| compound | symmetry | case | functional | result | experiment |
|---|---|---|---|---|---|
| BaSc2ZrO6 | No. 31 | lanthanum substituting for barium, site fraction 1/4 | SCAN+rVV10 | net spin moment of the cell 1 μB; largest spin moment on one atom 0.149 μB | - |
| EuNiGe3(1 0 0) slab | No. 107 | 4.3 Å thin film | r²SCAN | work function 4.1 eV | - |
| NiCu4 | No. 139 | - | HISS | computed band gap 0.0 eV | Cu0.8Ni0.2 (alloy): band gap 0 eV (metallic, no gap) |
| TiNbMo4Ru2 | R-3m | (10-10) surface, 3.8 Å film | GGA-PBEsol | surface energy 2.7 J/m2 | - |
| Ta3AlC | No. 63 | - | SG4 | density of states within about 0.4 eV of the Fermi level 0.383 states/eV per atom | - |
| Hf2ZrTaSe8 | No. 6 | isolated sheet, 1-layer | vdW-DF-cx | density of states within about 0.2 eV of the Fermi level 0.317 states/eV per atom | - |
| SrLaAuGe | F-43m | - | PET-OMat-S (machine-learned potential) | longitudinal speed of sound in a polycrystal 3.299 km/s; transverse speed of sound in a polycrystal 1.792 km/s; elastic Debye temperature 196.8 K | - |
| PtPd3 | No. 187 | iridium substituting for platinum, site fraction 1/9 | HSE | density of states within about 0.4 eV of the Fermi level 1.277 states/eV per atom | - |